Simulation summary

formula & space group & functional & cell volume per atom [Å³/atom] \\
\hline
BiSbTh & I4/mmm, No. 139 & r2SCAN+rVV10 & 30 \\